Simulation summary

compound	system	theory	remark	ΔE$_{seg}$ of the lowest-energy segregation site vs. the most stable bulk Ir site (negative = favourable) [eV]
Cu-decorated Σ11 (113)[1$\bar{1}$0] STGB of FCC Ir	solute coverage 1.17 atoms/nm²	GGA-PBEsol	the same calculation in r2SCAN missed its lab check	-0.23